Calculated properties

crystal; symmetry; system; functional; result; experiment
Fe4Ni; Fmmm; -1% biaxial strain in the (001) plane; PET-OMat-S (machine-learned potential); "strain energy per atom 2.126 meV atom⁻¹; mean biaxial stress (tension positive) -3.048 GPa"; -
Ag6InSn; Pmm2; +1.5% biaxial strain in the (100) plane, other dimensions held; DFT-PBE; "DOS near EF (about ±0.2 eV) 0.323 states/eV per atom; strain energy per atom 4.118 meV atom⁻¹; mean biaxial stress (tension positive) 2.116 GPa"; -
CdS; P6₃mc; -; DFT-PBE; electron band mass 0.12 m_0; CdS (hexagonal, P63mc): electron mass 0.21 m_e
OsIrSe4; P2/m; at 2 GPa; DFT (LDA); atomic volume 19.2 Å³/atom; -
O₅SbTa; I4mm; at 2 GPa; DFT-r2SCAN; atomic volume 18.2 Å³/atom; -
As₃GaIn₄P₂; R3m; -; PET-OMat-S (machine-learned potential); ΔHf -0.22 eV atom⁻¹; -
tetragonal perovskite BaO₃Ti; -; -; DFT-HSE06; calculated VBM–CBM gap 3.18 eV; band gap 3.3 eV (perovskite, approximate)
ScGaSb2; R-3m; -; PW91; atomic volume 25.8 Å³/atom; -